{"compound": "non-crystalline SiO2 with 4.1 F atoms per square nanometre", "system": "ligand transfer F* + SiCl(CH3)3 → Cl* + SiF(CH3)3, which hands Cl to a top Si atom (originally bonded to 3 O and 1 F), A = 1.45 nm² per surface cell", "method": "rev-vdW-DF2//r2SCAN+rVV10", "remark": "not checked against measurements; one patch of a glass that a learned potential made; the surface is metastable, as it has a lower form", "adsorption energy of the unreacted molecule (negative = exothermic) [eV]": -0.36, "energy of the separated products relative to the separated reactants [eV]": 0.16, "reaction energy from the separated reactants to the adsorbed products, before desorption [eV]": 0.14, "desorption energy of the gaseous reaction product [eV]": 0.03}